{"formula": "tetragonal Sr2As", "sg": "I4/mmm", "xc": "r2SCAN+rVV10", "mean atomic volume [Å³/atom]": 32.3}
{"formula": "orthorhombic La3Fe", "sg": "Pnma", "xc": "r2SCAN", "mean atomic volume [Å³/atom]": 30.8}
{"formula": "orthorhombic TiGaSi", "sg": "Cmcm", "xc": "PBEsol", "mean atomic volume [Å³/atom]": 14.7}
{"formula": "orthorhombic NbMoC", "sg": "Fdd2", "xc": "r2SCAN", "mean atomic volume [Å³/atom]": 13.1}